Simulation summary

Calculations on the (010) surface of Pt3S2Se2Te2 [Cm] (7.7 Å film) with DFT-PBEsol yield a density of states within about 0.2 eV of the Fermi level of 0.410 states/eV per atom.